At the HSE06 level, a Ga-on-Al substitution in orthorhombic AlMgNO [Pca2$_{1}$, no. 29] (12.5% Ga) shows a lattice constant a of 5.533 Å, a lattice constant b of 6.363 Å, a lattice constant c of 5.076 Å, a mean distance from the doped site to its 4 nearest neighbours of 1.927 Å and a change in volume per atom of 0.722 %. At the r2SCAN+D3(BJ) level, an As-on-S substitution (site 6 of 6) in trigonal SnNbS$_{3}$Se [P3m1, no. 156] (1 in 18) shows a lattice constant a of 3.565 Å, a lattice constant c of 23.91 Å, a mean distance from the doped site to its 3 nearest neighbours of 2.574 Å and a change in volume per atom of 0.218 %. According to r²SCAN, monoclinic NiCr$_{8}$ [C2/m, no. 12] (remark: doubtful: the cells may differ in a second way, such as a distortion that only some of them made, so their differences needn't come from the stated change) has a lattice constant a of 8.888 Å. At the r²SCAN level, In substituting for Cd (site 1 of 5) in Cd5ZnS6 [Pm] (1 in 20) shows a lattice constant a of 7.144 Å, a lattice constant b of 4.093 Å, a lattice constant c of 10.05 Å and a change in volume per atom of 0.720 %.